DD-PBE0 on HSE06 geometries run on wurtzite gallium(III) nitride, Mn_Ga–O_N complex, charge +1, spin 2, about Cs symmetry, nucleus: Mn with 3 N at 1.93 to 1.94 Å and 1 O at 2.15 Å, part of the defect and with the most spin (remark: transition-metal guests' couplings missed their lab check; the orbital term is left out, and may be large) finished: isotropic ⁵⁵Mn hyperfine coupling a = -65.2 MHz, axial ⁵⁵Mn hyperfine coupling b (A∥ = a + 2b) = 22.4 MHz